## InGaZnO₄ in a low-density amorphous state at 5.53 g/cm³, Ga atom (bonded to 4 O; 2.60 Å from the defect) at an O vacancy (charge 0; the missing O was bonded to 1 In, 1 Ga and 1 Zn; nearest metals Zn at 2.2 Å, In at 2.2 Å, Ga at 2.6 Å, Zn at 3.2 Å and Zn at 3.3 Å)
r2SCAN meta-GGA results
remark: such values missed their lab check; a learned potential made the glass; it may ionize in a larger cell
quadrupole coupling C_Q of ⁷¹Ga: 19.7 MHz
field-gradient asymmetry η: 0.86